At the r2SCAN level, a Ga atom (bonded to 5 O; 3.06 Å from the defect) at an O vacancy holding one H (charge -1; as H on metal; the missing O was bonded to 1 In, 1 Ga and 2 Zn; nearest metals Zn at 1.6 Å, Zn at 1.9 Å, Ga at 2.2 Å, In at 2.6 Å and Ga at 3.0 Å) in a-InGaZnO4 model prepared by cooling at 3 K/ps (remark: not checked against measurements; a learned potential made the glass; metals trap two of the electrons, and in HSE06 such forms are almost never as stable as charge +1; without the cell's charged background, about 0.2 eV higher per unit of positive charge; with the core hole its sign may differ) shows an initial-state gallium 1s core-electron binding energy minus its mean value in the film without defects of -0.12 eV and a Ga 1s binding energy shift without final-state effects, relative to the same atom in the absence of the defect of -0.15 eV.